Computed values

Crystal  System  Method  Remark  Solute energy relative to that at its most favourable site in bulk Ru (negative values indicate a segregation tendency) [eV]
S interstitial at the asymmetric 70° (10 -6 -4 1)/(8 -6 -2 -9) grain boundary in hcp Ru  site ranked 1 of 76 from the most stable by a learned potential, 0.99 solute atoms per nm²  DFT-r2SCAN  not checked against measurements  -3.05